When HfZrO$_4$ (Cmmm, orthorhombic) is calculated with PBE0@PBE, the calculated largest spacing between adjacent energy levels near the Fermi level is 6.303 eV and the calculated E$_{gap}$ (HOMO-LUMO) is 6.303 eV. When a neutral vacancy on the silicon sublattice (site 2 of 2) in SnGe$_2$Si$_3$N$_8$ (C2, monoclinic) (28 atoms per supercell) is calculated with r²SCAN+D3(BJ), the calculated largest spacing between adjacent energy levels near the Fermi level is 1.125 eV and the calculated E$_{gap}$ (HOMO-LUMO) is 0.493 eV. When a neutral selenium-on-sulfur antisite defect (site 4 of 6) in Mo$_4$S$_6$TeSe (Cm, monoclinic) (24 atoms per supercell) is calculated with PBE+D3(BJ), the calculated largest spacing between adjacent energy levels near the Fermi level is 0.543 eV and the calculated E$_{gap}$ (HOMO-LUMO) is 0.543 eV. We ran HSE06@PBE on the neutral oxygen self-interstitial in thenardite (Na$_2$SO$_4$) (28 atoms per supercell) and found that its calculated largest spacing between adjacent energy levels near the Fermi level is 5.867 eV and its calculated E$_{gap}$ (HOMO-LUMO) is 5.867 eV.